Simulation summary

[PBEsol] RbCo2Se2 in No. 139, on the lattice of CsCo2Se2: magnetic moment per atom = 0.39 μ_B/atom
[LDA] BaMoSbO6 in No. 163 (remark: doubtful: it includes the strain energy of another functional's geometry): E_form = -2.31 eV per atom
[PBEsol] ordered BaZn0.5Mg0.5 in No. 44, on the lattice of Ba2ZnAl (remark: doubtful): density of electronic states g(E) within roughly 0.2 eV on either side of the Fermi level = 0.992 states/eV per atom
[rMS-RPBEl] Sn2Pt3SSe9 in No. 8: computed E_g^dir = 0.960 eV
[r2SCAN+rVV10] MnFeCoNi5 in No. 38: volume = 10.9 Å^3/atom
[HSEsol] kyanite (Al2SiO5), -2.4% biaxial strain in the (100) plane: computed E_g^dir = 8.083 eV; vs measured: unstrained Al2SiO5 (kyanite, P-1): band gap = 9.4 eV (300 K, normal-incidence specular reflectance)
[WC] ordered ZrW0.5Mo0.5 in No. 99: density of electronic states g(E) within roughly 0.2 eV on either side of the Fermi level = 1.007 states/eV per atom, ⟨v_F⟩ = 3.773 10⁵ m/s
[LDA] PdBr2 in No. 205: density of electronic states g(E) within roughly 0.4 eV on either side of the Fermi level = 0.603 states/eV per atom
[r2SCAN] Zr4VGe3 in No. 140: volume = 18.3 Å^3/atom
[r2SCAN+D3(BJ)] As7PS12 in No. 6: electron effective mass m* = 0.37 mₑ
[HSE06] Mg6RuS6O2 in No. 139 (remark: doubtful: differences from other cells or methods may come from unequal k-meshes, smearings or other settings): maximum site-projected spin moment = 1.335 Bohr magnetons
[MACE-MPA-0 (machine-learned potential)] Sr2PbSb2 in Cmc21: bulk modulus B_0 = 29 GPa